tetragonal AlLaSn [I4/mmm] was studied in WC (remark: doubtful: the average over energy may be far from the value at the Fermi level itself, and can even change the other way), where its density of states within about 0.2 eV of the Fermi level equals 0.644 states/eV per atom. tetragonal TiTaCu [P4/nmm] (under 6 GPa pressure) was studied in r²SCAN+SOC, where its density of states within about 0.2 eV of the Fermi level equals 0.889 states/eV per atom. Ag2LaAs2 [P-3m1] was studied in r²SCAN+SOC, where its density of states within about 0.2 eV of the Fermi level equals 0.584 states/eV per atom. Within DFT-PBEsol, Mo3Rh [Pm-3n] is found to have a density of states within about 0.2 eV of the Fermi level of 1.317 states/eV per atom, a shear modulus (Hill average) of 105.7 GPa, a Young's modulus (Hill average) of 282.4 GPa, an elastic constant C11 of 520.1 GPa, an elastic constant C12 of 169.1 GPa and an elastic constant C44 of 74.38 GPa. MgHfPtZn [F-43m] (+1.5% biaxial strain in the (001) plane, other dimensions held) was studied in DFT (r2SCAN), where its density of states within about 0.2 eV of the Fermi level equals 0.440 states/eV per atom, its mean Fermi velocity equals 4.597 10⁵ m/s, its energy relative to the unstrained cell equals 6.410 meV/atom and its mean in-plane stress, positive in tension equals 3.928 GPa. W3Mo5 [C2] was studied in r²SCAN-L, where its density of states within about 0.2 eV of the Fermi level equals 0.544 states/eV per atom. Within OFR2, tetragonal Ba$_4$GeP [P4/mmm] (applied [110]–[001] shear of +5.4%) is found to have a density of states within about 0.2 eV of the Fermi level of 0.669 states/eV per atom, an energy relative to the unstrained cell of 1.831 meV/atom and a shear stress of 0.376 GPa. Within DFT-PBEsol, orthorhombic BaCaSiBi [Pmmm] is found to have a density of states within about 0.2 eV of the Fermi level of 0.484 states/eV per atom, a mean Fermi velocity of 7.282 10⁵ m/s, a shear modulus (Hill average) of 21.91 GPa, a Young's modulus (Hill average) of 55.22 GPa, a Poisson's ratio (Hill average) of 0.260 and a longitudinal speed of sound in a polycrystal of 3.410 km/s. Within WC, tetragonal PdAuIn$_2$ [P4/mmm] (under 10 GPa pressure) is found to have a density of states within about 0.2 eV of the Fermi level of 0.243 states/eV per atom and a mean Fermi velocity of 11.23 10⁵ m/s. Within DFT-PBEsol, tetragonal Hf$_3$TiCN$_3$ [P4/mmm] is found to have a density of states within about 0.2 eV of the Fermi level of 0.307 states/eV per atom, a shear modulus (Hill average) of 181.4 GPa, a Young's modulus (Hill average) of 445.2 GPa, an elastic constant C11 of 518.4 GPa, an elastic constant C12 of 215.4 GPa and an elastic constant C13 of 107.5 GPa. tetragonal Ta$_3$Tl [P4/mmm] was studied in GAM, where its density of states within about 0.2 eV of the Fermi level equals 0.561 states/eV per atom and its mean Fermi velocity equals 3.958 10⁵ m/s. Sc3Al [Pm-3m] was studied in DFT-PBEsol, where its density of states within about 0.2 eV of the Fermi level equals 1.389 states/eV per atom, its mean Fermi velocity equals 2.324 10⁵ m/s, its Drude plasma energy (mean over directions) equals 3.697 eV and its resistivity times mean free path, ρλ (mean over directions) equals 11.22 10⁻¹⁶ Ω m².